a-InGaZnO4 at a low density of 5.53 g/cm³, O atom (bonded to 1 In and 3 Zn; 3.32 Å from the defect) at an O vacancy holding one H (charge -1; as H on metal; the missing O was bonded to 2 In and 1 Zn; nearest metals In at 2.0 Å, In at 2.1 Å, Zn at 2.7 Å, Zn at 3.5 Å and In at 3.6 Å) by r²SCAN (remark: such values missed their lab check; a learned potential made the glass; it may ionize in a larger cell; metals trap two of the electrons, and in HSE06 such forms are almost never as stable as charge +1) -> ¹⁷O QCC (C_Q) 2.12 MHz, quadrupolar asymmetry parameter ηQ 0.42